| formula | symmetry | theory | remark | result | measured |
|---|---|---|---|---|---|
| RbHS (rubidium bisulfide) | #11 | DFT (r2SCAN) | - | unit-cell edge length a 4.595 Å; b 5.133 Å; length of lattice vector c 6.901 Å; mass density 2.469 g/cm^3; ⟨d$_{NN}$⟩ 1.918 Å; conventional-cell β 101.6 degrees | - |
| wurtzite beryllium telluride | #186 | PBEsol on HSE06 bands+SOC | doubtful | 300 K electron mobility averaged over x, y and z 210.1 cm2/V·s; basal-plane component of the electron mobility tensor at room temperature 277.0 cm2/V·s; electron mobility along the c axis at room temperature 76.33 cm2/V·s; electron mobility μ$_n$ (avg. in strained plane, T = 300 K) 277.0 cm2/V·s; mobility of electrons along the normal to the strained plane at room temperature 76.33 cm2/V·s; basal-plane hole mobility at room temperature 982.3 cm2/V·s | BeTe (zincblende, F-43m): hole mobility 20 cm²/(V s) (298 K) |